Crystal  Symmetry  Method  Result
TlTaBr<sub>3</sub>Cl<sub>3</sub>  R3m  r²SCAN+rVV10  volume per atom 31.9 Å^3/atom
Na<sub>3</sub>Sr<sub>2</sub>SbO<sub>6</sub>  Fddd  HSE06  calculated lowest direct bandgap 4.17 eV; calculated SOC-corrected band gap 4.03 eV
Sc3Se4  I4/mmm  r²SCAN  ΔE<sub>f</sub> -1.91 eV per atom
Pd<sub>16</sub>AuSe<sub>31</sub>  P1  r²SCAN  ΔE<sub>f</sub> -0.29 eV per atom